{"compound": "film of PbTa on a-HfSiO4", "method": "r2SCAN with HSE06 band edges", "remark": "a learned potential made the glass; doubtful", "p-SBH [eV]": 4.377}
{"compound": "fcc Cu(111)/body-centered cubic Mo(111) interface", "method": "r2SCAN+rVV10", "work per unit area to separate the interface into two free surfaces [J/m²]": 3.36, "d_min (film–substrate) [Å]": 2.52, "Φ(Cu) − Φ(Mo) [eV]": 0.87}
{"compound": "Nb(110) coating on ZrO2(101) (tetragonal zirconia structure)", "method": "r2SCAN+rVV10", "remark": "this method failed a lab check: a work of adhesion's change between two substrates", "reversible work per unit area to separate the interface into two free surfaces [J/m²]": 2.12, "work of adhesion (capped at twice the metal surface energy) [J/m²]": 2.12, "equilibrium contact angle [deg]": 98}
{"compound": "tetragonal Nd2O2Te(103)/orthorhombic LaYO3(100) interface", "method": "r2SCAN+rVV10", "work per unit area to separate the interface into two free surfaces [J/m²]": 1.22, "d_min (film–substrate) [Å]": 2.29, "interface dipole Δ [eV]": 0.34}
{"compound": "B2 PrCd(100)/cubic Mg3P2(100) interface", "method": "r2SCAN+rVV10", "remark": "this method failed a lab check: work of separation", "work per unit area to separate the interface into two free surfaces [J/m²]": 2.02}
{"compound": "hexagonal AuSn(10-11)/SnSe(100) [Pnma] interface", "method": "r2SCAN+rVV10 with HSE06 band edges", "remark": "this method failed a lab check: a barrier's change between two metals on one substrate", "n-SBH [eV]": 0.36, "p-SBH [eV]": 0.62}
{"compound": "cubic ZrO2(110)/tetragonal InGaSb2(112) [zincblende (110)] interface", "method": "r2SCAN+rVV10", "work per unit area to separate the interface into two free surfaces [J/m²]": 0.92, "d_min (film–substrate) [Å]": 1.82, "interface dipole Δ [eV]": -1.46}
{"compound": "SiO2(001) [P4_12_12]/cubic TiN(100) interface", "method": "r2SCAN+rVV10", "remark": "an idealized interface; this method failed its lab check", "clamped-ion inverse interface capacitance [m²/F]": 3.9, "ΔEOT (frozen ions) [Å]": 1.3}
{"compound": "tetragonal InGaAs2(112) [zincblende (110)]/trigonal TiS2(0001) interface", "method": "r2SCAN+rVV10", "work per unit area to separate the interface into two free surfaces [J/m²]": 0.33, "d_min (film–substrate) [Å]": 2.30, "interface dipole Δ [eV]": -1.41}
{"compound": "Pm-3m ScAl3(110) on I4/mcm W5Si3(110)", "method": "r2SCAN+rVV10", "work per unit area to separate the interface into two free surfaces [J/m²]": 3.34, "d_min (film–substrate) [Å]": 2.44, "Φ(ScAl3) − Φ(W5Si3) [eV]": -0.61}
{"compound": "palmierite-type Ba3V2O8(0001)/hexagonal GaN(11-20) interface", "method": "r2SCAN+rVV10 with HSE06 band edges", "VBO (Ba3V2O8 − GaN) [eV]": -2.00, "CBO (Ba3V2O8 − GaN) [eV]": 0.14}
{"compound": "1L-MoxW1−xS2 (x = 0.5)/1L-PtTeSe", "method": "r2SCAN+rVV10 with HSE06 band edges", "remark": "this method failed a lab check: barrier for holes", "VBO (PtTeSe − Mo0.5W0.5S2) [eV]": 0.406}
{"compound": "Pnma HfSi(001) on P63mc CdS(11-20)", "method": "r2SCAN+rVV10", "remark": "this method failed a lab check: work of separation", "work per unit area to separate the interface into two free surfaces [J/m²]": 1.28}
{"compound": "I-42m Cu2CdSnTe4(101) on I-42d AgGaTe2(101)", "method": "r2SCAN+rVV10", "work per unit area to separate the interface into two free surfaces [J/m²]": 1.06, "d_min (film–substrate) [Å]": 2.59, "interface dipole Δ [eV]": 0.24}
{"compound": "A15 Nb3Au(100)/orthorhombic Y3TaO7(010) interface", "method": "r2SCAN+rVV10", "remark": "this method failed a lab check: work of separation", "work per unit area to separate the interface into two free surfaces [J/m²]": 1.64}
{"compound": "SrSi on top of Si(001), with Ca segregation", "method": "r2SCAN with HSE06 band edges", "remark": "this method failed its lab check", "n-SBH [eV]": 0.38, "p-SBH [eV]": 0.74}